According to rVV10, a neutral Pd self-interstitial in MoZrPdSe<sub>6</sub> (space group Cm, no. 8) (27-atom simulation cell) has a density of states within about 0.4 eV of the Fermi level of 0.378 states/eV per atom.

According to r2SCAN, Y2IrNiZn (space group Imm2) has a density of states within about 0.4 eV of the Fermi level of 0.587 states/eV per atom.

According to BEEF-vdW, Bi incorporated on the Ta sublattice (next to 6 S) in WTaS<sub>3</sub>Se (space group P1, no. 1) (sublattice concentration 1/4) has a density of states within about 0.4 eV of the Fermi level of 0.391 states/eV per atom.

According to v2-sregTM, Ru substituting for Al (site 1 of 3) in TiAl2 (space group Cmmm) (6.25% Ru) has a density of states within about 0.4 eV of the Fermi level of 0.562 states/eV per atom.

At the HSE06 level, Sn<sub>2</sub>Ag<sub>2</sub>Au (space group I4mm, no. 107) shows a density of states within about 0.4 eV of the Fermi level of 0.312 states/eV per atom.

According to r2SCAN+SOC, PdPt<sub>4</sub>Ti<sub>5</sub> (space group P4/mmm, no. 123) has a density of states within about 0.4 eV of the Fermi level of 1.000 states/eV per atom.

At the HSE06 level, GaAgTe<sub>2</sub> (space group R3m, no. 160) (remark: doubtful: the average over energy may be far from the value at the Fermi level itself, and can even change the other way) shows a density of states within about 0.4 eV of the Fermi level of 0.132 states/eV per atom.

According to PBEsol, a neutral Zn vacancy defect in Zn<sub>4</sub>Cu<sub>3</sub>Ag (space group P4/mmm, no. 123) (32-atom simulation cell) has a density of states within about 0.4 eV of the Fermi level of 0.267 states/eV per atom.

At the HSE06 level, Fe4Co3Pd (space group I4/mmm) shows a density of states within about 0.4 eV of the Fermi level of 0.305 states/eV per atom, a spin polarisation near the Fermi level of -30.06 % and a largest spin moment on one atom of 3.333 μB.

At the r2SCAN+rVV10 level, Ag<sub>5</sub>AuY<sub>6</sub> (space group P2/m, no. 10) shows a density of states within about 0.4 eV of the Fermi level of 0.635 states/eV per atom.

At the MVS level, TiHf<sub>7</sub>C<sub>8</sub> (space group P4/mmm, no. 123) shows a density of states within about 0.4 eV of the Fermi level of 0.114 states/eV per atom.

According to HSE06, Fe<sub>6</sub>B<sub>2</sub>Si (space group Immm, no. 71) has a density of states within about 0.4 eV of the Fermi level of 0.349 states/eV per atom, a spin polarisation near the Fermi level of -33.51 % and a largest spin moment on one atom of 2.776 μB.

At the vdW-DF-cx level, Sc3CoAu2 (space group P4/mmm) shows a density of states within about 0.4 eV of the Fermi level of 0.772 states/eV per atom, a spin polarisation near the Fermi level of 1.69 % and a largest spin moment on one atom of 0.656 μB.

According to N12, Li substituting for Cu (site 2 of 5) in NiAg2Cu5 (space group R3m) (5% Li) has a density of states within about 0.4 eV of the Fermi level of 0.439 states/eV per atom and a largest spin moment on one atom of 0.005 μB.

According to r2SCAN, In<sub>2</sub>La<sub>6</sub>NF (space group Fm-3m, no. 225) has a density of states within about 0.4 eV of the Fermi level of 0.691 states/eV per atom.

According to optB88-vdW, Mn<sub>2</sub>Fe<sub>4</sub>GeGa (space group Amm2, no. 38) has a density of states within about 0.4 eV of the Fermi level of 0.951 states/eV per atom, a spin polarisation near the Fermi level of 1.45 % and a largest spin moment on one atom of 1.872 μB.

According to LDA, Ni<sub>8</sub>Y<sub>3</sub>Mg (space group Cm, no. 8) has a density of states within about 0.4 eV of the Fermi level of 0.810 states/eV per atom.

According to r2SCAN, a neutral Ti interstitial in Ti5Ge2Sb (space group I4/mcm) (32-atom cell) has a density of states within about 0.4 eV of the Fermi level of 0.847 states/eV per atom.

At the HISS level, Mo2VReS8 (space group Cm) shows a density of states within about 0.4 eV of the Fermi level of 0.225 states/eV per atom.

According to rVV10, SnPb<sub>5</sub>S<sub>5</sub>Te (space group P3m1, no. 156) has a density of states within about 0.4 eV of the Fermi level of 0.052 states/eV per atom.

At the optB86b-vdW level, RuLa<sub>3</sub> (space group Pnma, no. 62) shows a density of states within about 0.4 eV of the Fermi level of 1.176 states/eV per atom.

At the r2SCAN level, a neutral W self-interstitial in WNbTa<sub>2</sub>C<sub>2</sub> (space group P3m1, no. 156) (24-atom simulation cell) shows a density of states within about 0.4 eV of the Fermi level of 0.398 states/eV per atom.

At the r2SCAN level, a neutral Ga antisite on the Pt site in GaNi<sub>2</sub>Pt (space group I-4m2, no. 119) (32-atom simulation cell) shows a density of states within about 0.4 eV of the Fermi level of 0.940 states/eV per atom.

At the WC level, Mn incorporated on the Rh sublattice (site 1 of 2) in CoRh<sub>5</sub>La<sub>8</sub> (space group I-4, no. 82) (sublattice concentration 1/10) shows a density of states within about 0.4 eV of the Fermi level of 0.726 states/eV per atom, a spin polarisation near the Fermi level of -14.74 %, a net spin moment of the cell of 3.276 μB and a largest spin moment on one atom of 3.555 μB.

According to AM05, Au incorporated on the Ag sublattice in Zn<sub>4</sub>Cu<sub>5</sub>Ag (space group P4/mmm, no. 123) (sublattice concentration 1/4) (remark: doubtful) has a density of states within about 0.4 eV of the Fermi level of 0.232 states/eV per atom.

According to SOGGA, Pb incorporated on the Ga sublattice (site 1 of 3) in GaFe (space group R-3m, no. 166) (sublattice concentration 1/13) has a density of states within about 0.4 eV of the Fermi level of 0.756 states/eV per atom, a spin polarisation near the Fermi level of -47.07 %, a net spin moment of the cell of 25.91 μB and a largest spin moment on one atom of 2.275 μB.

According to HSE06, Cu<sub>4</sub>Yb<sub>3</sub>Si<sub>4</sub> (space group C2/m, no. 12) has a density of states within about 0.4 eV of the Fermi level of 0.524 states/eV per atom.

At the HSE06 level, a neutral As vacancy defect (4-fold site) in CoLaAs<sub>2</sub> (space group I4/mmm, no. 139) (32-atom simulation cell) (remark: doubtful: the run may have ended in a false, metastable or unconverged electronic or spin state) shows a density of states within about 0.4 eV of the Fermi level of 0.228 states/eV per atom, a spin polarisation near the Fermi level of -13.38 %, a net spin moment of the cell of 16.45 μB and a largest spin moment on one atom of 2.076 μB.

According to r2SCAN, In<sub>2</sub>NSb (space group Pmc2<sub>1</sub>, no. 26) has a density of states within about 0.4 eV of the Fermi level of 0.173 states/eV per atom, a shear modulus (Hill average) of 25.51 GPa, a Young's modulus (Hill average) of 68.45 GPa, a Poisson's ratio (Hill average) of 0.342, a longitudinal speed of sound in a polycrystal of 4.085 km/s and a transverse speed of sound in a polycrystal of 2.003 km/s.

According to rev-vdW-DF2, Al<sub>12</sub>W (space group Im-3, no. 204) (remark: doubtful) has a density of states within about 0.4 eV of the Fermi level of 0.319 states/eV per atom.

At the r2SCAN level, CuIrO<sub>3</sub> (space group C2/m, no. 12) shows a density of states within about 0.4 eV of the Fermi level of 0.628 states/eV per atom.

According to HSE06, Bi incorporated on the Ca sublattice in CuCa<sub>2</sub>O<sub>3</sub> (space group Immm, no. 71) (sublattice concentration 1/10) has a density of states within about 0.4 eV of the Fermi level of 0.132 states/eV per atom.